Calculated properties

## the reaction 1/2 [Cu(Me-amd)]2(g) + 1/2 chd(g) → Cu(s) + HMe-amd(g) + 1/2 C6H6(g), HMe-amd: N,N'-dimethylacetamidine, Me-amd: N,N'-dimethylacetamidinate, chd: 1,3-cyclohexadiene
RPBE//rev-vdW-DF2 results
remark: this method missed its lab check, putting depositions too far uphill
reaction energy from total electronic energies: -0.82 eV
Gibbs free energy change at 200 °C for gaseous reactants and products each at 1 bar: -1.26 eV
Gibbs free energy change at 300 °C for gaseous reactants and products each at 1 bar: -1.34 eV
Gibbs free energy change at 400 °C for gaseous reactants and products each at 1 bar: -1.43 eV

## Si(001)-(2×1):H surface with SB steps of the rebonded type, bare only at the reaction site, reaction Ge2H6(g) → Ge2H5* + H* (dissociative adsorption) at the two atoms of the upper terrace's last dimer (bare Si and bare Si), 4.73 nm² cell
transition-state theory on HSE06-D3(BJ)//r2SCAN+rVV10 results
remark: r2SCAN+rVV10 missed its lab check on barriers
log10 of the reaction rate per free site in s⁻¹ from the gas at 1 Torr and 400 °C: 3.6
log10 of the reaction rate per free site in s⁻¹ from the gas at 1 Torr and 600 °C: 3.1
log10 of the reaction rate per free site in s⁻¹ from the gas at 1 Torr and 800 °C: 2.8
log10 of the reaction rate per free site in s⁻¹ from the gas at 1 Torr and 1000 °C: 2.7
common logarithm of the rate constant in s⁻¹ for the adsorbed reactant to cross the barrier at 400 °C: 11.1
common logarithm of the rate constant in s⁻¹ for the adsorbed reactant to cross the barrier at 600 °C: 11.4